DFT results

Task: estimate the r2SCAN meta-GGA result for C54 TiSi2(001) with 15.9 O atoms per nm², deposited at random and annealed (mean of 2 samples, 157 Å² surface cell, with a the shortest axis and c the longest) (remark: the bare face reconstructs in this cell).
Answer: avg. Si-O bond length, deposit–substrate 1.70 Å and avg. Ti-O bond length, deposit–substrate 2.08 Å